DFT results

r2SCAN on HSE06 geometries run on gallium(III) arsenide, Pt interstitial defect, charge +1, spin 1/2, about C1 symmetry, nucleus: As with 4 Ga at 2.41 to 2.47 Å, 3.93 Å from the atom with the most spin (remark: the isotropic part lacks core polarization; in a test radical the isotropic part was over 25% off the all-electron value) finished: isotropic ⁷⁵As hyperfine coupling a = 19.8 MHz, axial ⁷⁵As hyperfine coupling b (A∥ = a + 2b) = 11.8 MHz